HCOOH on pristine rutile-type SnO2(110), coverage 0.78 per nm², reacted: split into CHO2 (on Sn) and H (on O), 1 O-H bond opened by rev-vdW-DF2//r²SCAN+rVV10 (remark: depends on the slab's thickness; other products may be lower) => energy of reactive adsorption from the gas phase, negative for exothermic adsorption -2.56 eV
P on the Ni sublattice at the Σ7 (321)[-111] symmetric tilt GB of CsCl-ordered NiAl, most stable site, one solute atom per 0.92 nm² by r2SCAN => d_min(P-Ni) at the P solute 2.28 Å, d_min(P-Al) at the P solute 2.41 Å, V_Vor(P solute) 13.7 Å³
Mo (#229), freestanding 0.67-nm-thick (110)-oriented thin film, 3 atomic layers, with 7.1 F atoms/nm² adsorbed in an ordered layer on the top face, 300 K, current along [1-1-1] by PBEsol on rescaled r²SCAN geometries (remark: not checked against measurements) => ballistic-limit G/W 8.65 G₀/nm, ballistic conductance per unit cross-sectional area 1.01 ×10¹⁵ S/m², specific ballistic conductance (G/A) divided by its bulk value 0.782, conductivity relative to bulk at the same constant relaxation time 0.513, G_bal/G_bal,clean along the same crystal direction 0.614
aqueous species Ga(NO2)(H2O)5²⁺, octahedral, singlet, ligand bound by 1 O; ligand, in any protonation state: nitrite by B3LYP-D4/C-PCM with no outer waters => Ga–O(ligand) bond length 1.951 Å, length of the shortest Ga–OH₂ bond 2.002 Å, greatest gallium–oxygen bond length to an aqua ligand 2.019 Å
bare TiN(100), ordered monolayer of the thiol C11H24OS (R-SH → RS* + ½ H2, R = 11-hydroxyundecyl), 3.74 molecules per nm², 1 per cell by r²SCAN+rVV10 on rev-vdW-DF2 geometries (remark: not checked against measurements) => grafting energy per molecule from the vapour onto the ungrafted surface (favourable when negative) -2.31 eV, bare-substrate work function 2.80 eV
InGaZnO4 (P2/m), Hg on Ga's site, Ga and Zn ordered in rows, charge 0, spin 1/2, about Cs symmetry, nucleus: In with 6 O at 2.15 to 2.22 Å, 5.67 Å from the atom with the most spin, mean of 2 alike by PBEsol on HSE06 geometries (remark: the isotropic part lacks core polarization) => ¹¹⁵In isotropic hyperfine constant -21.5 MHz, ¹¹⁵In dipolar hyperfine coupling T (A∥ = A_iso + 2T) 0.68 MHz
quartz (SiO2) (#154), oxygen–silicon divacancy (V_O–V_Si), charge 0, atom: O with 1 O at 1.49 Å and 1 Si at 1.70 Å, 1.3 Å from the defect by r²SCAN ΔSCF (remark: such values missed their lab check; the pair came apart as it relaxed; less sure, as charge may have moved towards the hole) => O 1s BE shift vs. pristine crystal 1.00 eV, ΔEB(O 1s) due to final-state effects (vs. the pristine host) -0.64 eV
layered hexagonal (held flat) GaN with Lu on 4.17% of the cation sites, stress-free, one quasi-random Ga46Lu2N48 cell by r²SCAN+rVV10 => average Bader charge of Ga 1.70 e, average Bader charge of Lu 1.96 e, average Bader charge of N -1.71 e
m-HfO2, rhodium-for-hafnium substitution (Rh_Hf), net spin 1 μB at charge -2 and 0 μB at charge -3, in a metastable form at charge -3 by HSE06 (remark: a lower electronic state was found; one vibration describes it poorly; such values missed their lab check) => HR factor, q = -2, starting at the q = -3 geometry 92, effective phonon energy ħΩ in charge state -2, along the -2/-3 configuration coordinate 20 meV, HR factor, q = -3, starting at the q = -2 geometry 60, effective phonon energy ħΩ in charge state -3, along the -2/-3 configuration coordinate 27 meV
RuTi (#221), cobalt-for-ruthenium substitution (Co_Ru) by PBEsol on r²SCAN geometries (remark: not checked against measurements) => heat of solution of cobalt (references: bulk Co and bulk Ru) 0.87 eV
Si (#227), Ni_Si at the extrinsic Frank partial, Burgers vector 1/3⟨111⟩, line along ⟨110⟩, fault plane (111), core structure: 5/7 ring, with every atom fourfold, one defect per 15.4 Å of line by dielectric-dependent r²SCAN hybrid on r²SCAN geometries (remark: the same calculation in r2SCAN missed its lab check) => binding energy to the dislocation (positive = attractive) for a mid-gap Fermi level, charge state 0 at the core and -1 in the bulk 1.75 eV
H interstitial near the amorphous Al2O3/amorphous SiO2 interface, 3.6 Å into the amorphous SiO2 from interface 2, bonded to 1 O at charge +1, bonded to 1 Si at charge -1 by HISS (remark: one site in one model; a lower state of another sort isn't counted; the same calculation in HSE06 missed its lab check) => effective correlation energy U_eff at charge state 0 -1.58 eV
H_i defect in amorphous Ga-Zn oxide, cation ratio Ga:Zn = 2:1, 168-atom sample no. 1, Fermi level at the conduction band minimum, against ½H2 by DD-PBE0 (remark: a learned potential made the glass; not checked against measurements) => formation energy at the most stable site in charge state +1 0.22 eV, formation energy of the charge -1 defect at its most stable site, with only hydrides counted in the -1 state -0.59 eV
bare Ru(0001), reaction Ru(tmm)(CO)3 → Ru(tmm)(CO)2* + CO* (Ru(tmm)(CO)3 = tricarbonyl(trimethylenemethane)ruthenium) at a full inhibitor layer of hexanethiol (bound by HexSH → C6H13S* + ½ H2; 5.7 per nm²), 1.57 nm² cell by optB88-vdW//r²SCAN+rVV10 (remark: not checked against measurements; a higher saddle may lie on the way; a spectator ligand has slipped on or left its metal; the inhibitors move aside, over an unknown barrier) => TS energy relative to separated reactants 2.54 eV, activation barrier from the adsorbed state 2.95 eV, ΔETS = ETS(with inhibitor) − ETS(without inhibitor), best site on each surface 5.69 eV
TS2 for Si–N bond cleavage in Si(OH)3-NHCH3 (SiCN cluster model) by aqueous HF2⁻, 3 further explicit waters, etchant at 1 mol/L, associative path; at this point: Si-N breaks by B3LYP-D4/C-PCM => Si–N distance to the leaving group 2.581 Å, imaginary frequency (absolute value) 45 cm^-1
fully strained GaP on Si(001), Ga atom (bonded to 4 P at 2.36 Å; 8.2 Å into the GaP from the interface) in a stack by HSE06 (remark: one small model of the interface) => IAO partial charge on Ga in the ground state 0.13 e